With r2SCAN+rVV10, we obtain for the Mo(110)/wz-Al0.67Sc0.33N(0001)/Mo(110) heterostructure under short-circuit conditions (8 cation planes thick, ordered alloy with zigzag chains of the rarer cation, bcc Mo strained to fit the film, abrupt single-domain model, with 1 N removed and 1 O added for each outermost cation at its top interface, at the top electrode) (remark: this method missed its lab check; includes any change in the interface's bonding) a change in electron Schottky barrier height on polarization reversal (P away from minus toward the electrode) of 0.09 eV and an effective screening length of 0.004 Å.